Calculated properties

formula & symmetry & case & method & remark & result \\
\hline
orthorhombic K$_{2}$CdPb & Cmcm & n-type conduction & r²SCAN with spin–orbit coupling & The undoped crystal's own electrons and holes change the coefficient by 10 μV/K or more up to 10¹⁸ per cm³ at 300 K, up to 10¹⁹ at 600 K and up to 10²⁰ at 900 K, and the second set's often at heavier doping and lower temperature too. Those values hang on the gap, and on giving electrons and holes the same relaxation time. r2SCAN usually makes a gap too narrow. HSE06 gives these bands a gap of 0.36 eV & peak τ-scaled power factor σS²/τ at 300 K under the constraint abs(S) ≥ 100 μV K⁻¹ 7.6 ×10¹⁰ W/(m K² s) \\
Ag2SiSe3 & Cmc21 & electrons & HSE06 with spin–orbit coupling & - & (S²σ/τ)_max at T = 300 K 1.7 ×10¹⁰ W/(m K² s); (S²σ/τ)_max at T = 600 K 4.6 ×10¹⁰ W/(m K² s); (S²σ/τ)_max at T = 900 K 8.3 ×10¹⁰ W/(m K² s) \\
triclinic Ag$_{2}$PdSnF$_{8}$ & P-1 & p-type carriers & r²SCAN with spin–orbit coupling & The undoped crystal's own electrons and holes change the coefficient by 10 μV/K or more up to 10¹⁸ per cm³ at 900 K, and the second set's often at heavier doping and lower temperature too. Those values hang on the gap, and on giving electrons and holes the same relaxation time. r2SCAN usually makes a gap too narrow. HSE06 gives these bands a gap of 2.94 eV; The holes are so heavy that they may hop rather than move in bands, which the calculation assumes & (S²σ/τ)_max at T = 300 K 17 ×10¹⁰ W/(m K² s); (S²σ/τ)_max at T = 600 K 21 ×10¹⁰ W/(m K² s); (S²σ/τ)_max at T = 900 K 20 ×10¹⁰ W/(m K² s) \\
orthorhombic Ba$_{4}$BiInO$_{8}$ & Cmmm & p-type carriers & HSE06 with spin–orbit coupling & - & (S²σ/τ)_max at T = 300 K 8.6 ×10¹⁰ W/(m K² s); (S²σ/τ)_max at T = 600 K 17 ×10¹⁰ W/(m K² s); (S²σ/τ)_max at T = 900 K 24 ×10¹⁰ W/(m K² s) \\